First-principles data

cubic molybdenum oxide (MoO2) [Fm-3m, No. 225], temperature: 300 / Boltzmann equation in the hybrid HSE06 (remark: without scattering by spins) / direction-averaged lattice thermal conductivity κ_lat at room temperature from the HSE06 phonon BTE 39.88 W/mK / HSE06 Boltzmann-transport lattice thermal conductivity κ_l along the poorest-conducting direction at room temperature 39.88 W/mK / max/min LTC anisotropy at room temperature (DFT-HSE06 + BTE) 1.00